Calculated properties

crystal; space group; case; functional; remark; result
monolayer MoS2 with an areal density of 2.9 nm⁻² of Cl substituted on the S sublattice; -; recoil ejection of MoCl2 from the surface, kick along the outward normal to the group MoCl2 as a whole with ligands that it shared with its neighbours, which has 4 Mo-S and 4 Cl-Mo bonds to the surface and whose Mo lies 1.90 Å below the highest atom, 1.40 nm² cell at 0 K, one trajectory after a recoil of 13.12 eV; r²SCAN molecular dynamics; -; "maximum attractive force on the departing MoCl2 7.79 eV/Å; MoCl2 displacement along the outward normal at peak force 0.640 Å; angle between the MoCl2 velocity and the surface normal at the moment of escape 21 deg; lateral center-of-mass kinetic energy of MoCl2 upon detachment from the surface 0.09 eV; internal kinetic energy E_kin,int of MoCl2 on clearing the surface 0.37 eV; kinetic energy of the substrate when the MoCl2 group clears the surface 3.23 eV"
an NbOI2-type monolayer of NbOFCl (Cl and F on alternate bridges, with the metals paired across Cl); -; in a form that is antipolar, with alternate rows of cells reversed, on the polar form's lattice; r²SCAN; not checked against measurements; energy relative to the polar phase -11.90 meV per 8-atom cell
beta-Si3N4; P63/m; Hf-O pair (Hf_Si–O_i), in its lowest form at each charge; DD-r²SCAN; not checked against measurements; "lowest eigenvalue of the elastic dipole tensor in charge state -2, with the Fermi level at the VBM (positive for lattice expansion) 13.7 eV; median eigenvalue of Pij for q = -2 and EF = Ev (positive = lattice expansion) 27.4 eV; largest principal value of the elastic dipole tensor in charge state -2 with the Fermi level at the VBM (positive for lattice expansion) 33.3 eV"
AlN(0001) with NH2 on three in four of the top Al atoms and NH3 on the rest; -; recoil ejection of Al(NH3) from the surface, kick along the outward normal to the group Al(NH3) as a whole, which has 3 Al-N bonds to the surface and whose Al lies 2.54 Å below the highest atom, 1.00 nm² cell at 0 K, one trajectory after a recoil of 23.66 eV, the departing fragment being the kicked atoms with any ligands that hung on them, less any that have broken away; r²SCAN molecular dynamics; -; "retarding force on the leaving fragment at 44.68 fs 0.76 eV/Å; retarding force on the leaving fragment at 52.27 fs 1.05 eV/Å; retarding force on the leaving fragment at 60.22 fs 1.30 eV/Å; retarding force on the leaving fragment at 88.57 fs 0.96 eV/Å; retarding force on the leaving fragment at 105.07 fs 0.48 eV/Å"
reactant complex (RC) for RuCl4 + HN(CH3)2 → Ru(N(CH3)2)Cl3 + HCl (protolysis, gas phase); -; singlet; ωB97M-V//ωB97X-D3(BJ); "not checked against measurements; a ground state's spin is unsure; spin-contaminated"; ΔH(298 K) relative to separated reactants -123.0 kJ/mol
the reactant complex of the gas-phase ligand exchange IrCl3 + SiH(CH3)3 → IrHCl2 + SiCl(CH3)3; -; triplet; ωB97X-D3(BJ); -; "entropy relative to the separated reactants at 298 K and 1 bar -166.7 J/(mol K); length of the additional Ir-Si bond between the two reactants 2.50 Å; Ir-Si Mayer bond order (extra bond between the reactants) 0.59; Hirshfeld group charge Q of the atoms originating from the first reactant -0.16 e; α minus β electron population on the first reactant's atoms 2.01"
rock-salt SrO supercell with 2 of its 16 Sr atoms replaced by Mg; -; one quasi-random cell, stress-free, space group Cm, pseudocubic axes a ≤ b ≤ c; GGA-PBEsol; not checked against measurements; "a 5.029 Å; cell parameter along the b axis 5.066 Å; c 5.066 Å; cell volume per formula unit 32.27 Å3; largest cell-angle deviation Δθ_max from 90° 0.1 deg"
diamond cubic Si; -; Na interstitial defect (Na_i), charge +1, Td symmetry, atom: the defect's Na, with 10 Si as neighbours; r²SCAN; may depend on the cell's size and k-points; "single-atom spring constant k_max along the stiffest direction with all other atoms clamped 8.78 eV/Å²; intermediate principal value of the onsite force-constant tensor Φii (all other atoms clamped) 8.77 eV/Å²; on-site force constant along the softest direction (all other atoms fixed) 8.73 eV/Å²"
SiC; F-43m; in compression along [100], other stresses relaxed; r²SCAN; -; Young's modulus E in the linear elastic regime 350 GPa
amorphous Ga-Zn oxide (Ga:Zn = 1:1); -; "Zn atom (bonded to 4 O; 3.28 Å from the defect) at interstitial H (charge -1; as a hydroxyl; nearest metals Zn at 2.2 Å, Zn at 2.4 Å, Ga at 2.5 Å, Ga at 3.0 Å and Ga at 3.0 Å)"; HSE06 on r²SCAN geometries; "such values missed their lab check; a learned potential made the glass; metals trap two of the electrons; includes a lasting rearrangement of the glass"; electric quadrupole interaction constant C_Q(⁶⁷Zn) 26.1 MHz
amorphous SiO2 of ordinary density, built by bond switching; -; one NO molecule, at one cell's bottleneck, centred 2.48 Å from the nearest atom of the undisturbed glass, closest contact O to O 2.63 Å; r²SCAN+rVV10; "the glass is a bond-switching model; the search can miss sites where the gas takes an electron or reacts"; "length of the jump through the saddle point 3.3 Å; largest net atomic displacement in the glass network on barrier crossing 0.1 Å; single-hop migration barrier from the shallower site (coarser settings) 0.02 eV; energy barrier for that single jump from its lower-energy side at coarser settings 0.32 eV"
O-site F dopant in amorphous InGaZnO (In/Ga/Zn = 3/2/1); -; at an O site originally bonded to Ga at 2.00 Å, In at 2.15 Å, In at 2.17 Å, In at 2.23 Å; HSE; "a learned potential made the glass; not checked against measurements; one site in one model"; Fermi level, counted upwards from the conduction band minimum, at which the ion takes two electrons and parts into a neutral O vacancy and a distant ion (charge +1) 0.91 eV
TaC; Fm-3m; randomly placed Cu atoms on Ta sites, 2.9 per 100 lattice sites, or 6% of the Ta sites, atoms at rest, averaged over directions; PBEsol + Kubo-Greenwood; -; "ρ0 32.9 μΩ cm; residual resistivity per unit defect concentration 11 μΩ cm per % of sites"
cubic Y2O3; Ia-3; Ge-H pair (Ge_Y–H_i), charge 0, C1 symmetry; HSE06 at r²SCAN's lattice; -; length of the defect's H-O bond 0.992 Å
amorphous ternary oxide containing indium and gallium in a mole ratio of 1 to 2; -; "O atom (neighbours Ga at 2.04 Å (which has 5 O), In at 2.14 Å (5 O), In at 2.26 Å (6 O), In at 2.26 Å (5 O); 2.24 Å from the defect) at an O vacancy (charge +2; the missing O was bonded to 3 In and 1 Ga; nearest metals In at 2.3 Å, In at 2.3 Å, Ga at 2.5 Å, In at 2.9 Å and Ga at 3.6 Å)"; r²SCAN ΔSCF; "not checked against measurements; a learned potential made the glass; includes a lasting rearrangement of the glass; without the cell's charged background, about 0.2 eV higher per unit of positive charge"; core-electron binding energy shift ΔCEBE of O 1s from the O mean in the defect-free film 0.57 eV
solid Y(C15H26NSi)(C4H14NSi2)2 (C15H26NSi has SMILES Cc1c(C)c(C)[c-]([Si](C)(C)N2CCCC2)c1C, C4H14NSi2 has SMILES C[SiH](C)[N-][SiH](C)C); -; molecular crystal, space group P21/c, 4 formula units per primitive cell; r²SCAN+rVV10//rev-vdW-DF2; the same calculation in rev-vdW-DF2 missed its lab check on differences between like compounds; "vibrationless sublimation energy Δ_subE at 0 K 169.7 kJ/mol; enthalpy of sublimation at 298 K, estimated as the static sublimation energy minus 2RT 164.7 kJ/mol"
amorphous ternary oxide containing indium and gallium in a mole ratio of 1 to 1; -; "O atom (bonded to 3 In and 1 Ga; to 2 In and 1 Ga without the defect; 3.78 Å from the defect) at an O vacancy (charge +2; the missing O was bonded to 3 In and 1 Ga; nearest metals In at 2.3 Å, Ga at 2.4 Å, In at 2.6 Å, In at 2.8 Å and In at 3.8 Å)"; LAK on r²SCAN geometries; "such values missed their lab check; a learned potential made the glass"; electric quadrupole coupling constant C_Q of the O-17 nucleus -2.87 MHz
a-InGaZnO4 (cooling rate 270 K/ps); -; "O atom (bonded to 1 In and 2 Zn; 3.42 Å from the defect) at interstitial H (charge -1; as a hydroxyl; nearest metals In at 2.4 Å, In at 2.6 Å, Zn at 2.6 Å, Zn at 2.8 Å and Ga at 2.9 Å)"; HSE06 on r²SCAN geometries; "such values missed their lab check; a learned potential made the glass; it may ionize in a larger cell; metals trap two of the electrons, and in HSE06 such forms are almost never as stable as charge +1; includes a lasting rearrangement of the glass"; electric quadrupole coupling constant C_Q of the O-17 nucleus 2.64 MHz
monoclinic Ga2O3; -; Li-Si pair (Li_Ga–Si_Ga), charge -1, at a 4-fold site of Ga and a 6-fold site of Ga, C1 symmetry, local vibrational mode: the 2nd highest of 4, mainly a stretch of O-Si; r²SCAN; its lab check passed, but had no case like this; "change in harmonic wavenumber when the defect's silicon-28 atom is replaced by silicon-30 -9.7 1/cm; harmonic wavenumber shift Δν for ¹⁸O-for-¹⁶O substitution at one oxygen atom 1.66 Å from the defect's silicon -15.6 1/cm"
aqueous conversion of [Ge(H2PO4)(H2O)3]⁺ (seesaw, singlet, ligand bound by 1 phosphoryl O, protonated at phosphoryl O ×2) to [Ge(H3PO4)(OH)(H2O)]⁺ (trigonal pyramidal, singlet, ligand bound by 1 phosphoryl O, protonated at phosphoryl O ×3); -; "balanced by liquid water; ligand, in any protonation state: phosphate"; LC-ωPBE-D3(BJ)/SMD//B3LYP-D4 with no outer waters; not checked against measurements; standard ΔG at 25 °C -8.5 kJ/mol
surface-fluorinated monoclinic ZrO2(-111) (F coverage: 18.0 atoms/nm²); -; "reaction Zr* + 4 F* + 4 Ga(NMe2)3(g) → Zr vacancy + Zr(NMe2)4(g) + 4 GaF(NMe2)2(g) at a top Zr atom (originally bonded to 6 F; already out on the surface, 6.4 Å from its lattice site), in a rebuilt form of the surface, 1.33 nm² cell"; ωB97M-V//r²SCAN+rVV10; "r2SCAN+rVV10 missed its lab check on which materials etch; the surface has many rebuilt forms, and lower ones may exist; the surface is metastable, as it has a lower form"; ΔE_overall per atom removed 4.67 eV
zinc-blende BAs; -; interstitial P (P_i) diffusion, path: the lowest for long-range travel, charge +1; HSE; not checked against measurements; migration energy 1.29 eV
rutile SnO2; P42/mnm; Hg at the Sn position (Hg_Sn), charge +1, spin 1/2, about C2h symmetry, nucleus: Sn with 6 O at 2.05 to 2.11 Å, 3.65 Å from the atom with the most spin, mean of 4 alike; HSE; the isotropic part lacks core polarization; "principal ¹¹⁹Sn hyperfine coupling constant of smallest magnitude 14.9 MHz; intermediate-magnitude principal component of the tin-119 hyperfine interaction 17.1 MHz; largest-magnitude principal value of the ¹¹⁹Sn hyperfine tensor 17.3 MHz"
amorphous In-Ga-Zn oxide (In:Ga:Zn = 2:1:1); -; "In atom (neighbours O at 2.11, 2.18, 2.21, 2.22, 2.28 and 2.39 Å; nearest metal Zn at 3.06 Å; 5.0 Å from the defect) at an O vacancy (charge +1; the missing O was bonded to 2 In, 1 Ga and 1 Zn; nearest metals Ga at 2.2 Å, Zn at 2.2 Å, In at 2.4 Å, In at 2.7 Å and In at 3.2 Å)"; r²SCAN; "a learned potential made the glass; this form is never the stable one in HSE06"; "s contribution to the local spin moment in the PAW sphere 0.002 electrons; p spin population ρp inside the atom's PAW sphere 0.001 electrons; d spin density integrated over the atom's PAW sphere 0.001 electrons"